Computed values

According to ωB97M-V//ωB97X-D3(BJ), gaseous YH(tBu)2 (name: bis(tert-butyl)hydridoyttrium) has an Y 5s character of the excess-electron orbital in the rearranged anion of 34 %, an Y 4d character of the excess-electron orbital in the rearranged anion of 28 %, a H 1s character of the excess-electron orbital in the rearranged anion of 4 %, an attached-electron orbital fraction outside the space of occupied free-atom shells at the rearranged anion geometry of 28 % and a r_rms of the excess-electron orbital (rearranged anion) of 2.6 Å.